First-principles data

| compound | symmetry | system | theory | ionization potential (IP) [eV] |
|---|---|---|---|---|
| monoclinic SnZrS4 | P2/m, monoclinic | 2D sheet, 1 layer | PBE+D3(BJ) | 6.52 |